Computed values

DFT-r2SCAN run on Bi2CaSrF10 (space group C2) (remark: doubtful: the cell and its end members may not have kept one structure) finished: energy of mixing from SrBiF5 and CaBiF5 in the C2/c structure = 2.224 meV/atom